First-principles data

CoFe2 in P-3m1, no. 164 | LDA | near-Fermi-level density of states (DOS, window half-width ≈ 0.2 eV) 0.601 states/eV per atom | spin polarization near the Fermi level -21.15 % | largest local magnetic moment (spin contribution) 2.609 μ_B
Fe2CrCSn in P4/mmm, -3% uniaxial strain along [001] | PBEsol | near-Fermi-level density of states (DOS, window half-width ≈ 0.2 eV) 0.853 states/eV per atom | spin polarization near the Fermi level -6.95 % | largest local magnetic moment (spin contribution) 1.079 μ_B | elastic strain energy 14.53 meV/atom | applied uniaxial stress (σ > 0 for tension) -14.12 GPa
Mn8N in Fm-3m, no. 225 | HSE06 | near-Fermi-level density of states (DOS, window half-width ≈ 0.2 eV) 0.548 states/eV per atom | spin polarization near the Fermi level -53.78 % | largest local magnetic moment (spin contribution) 4.429 μ_B
T′-phase lanthanum copper oxide, (100) in-plane biaxial strain of -0.75% | HSE06 | near-Fermi-level density of states (DOS, window half-width ≈ 0.2 eV) 0.085 states/eV per atom | elastic strain energy 1.082 meV/atom | mean in-plane stress (negative in compression) -1.605 GPa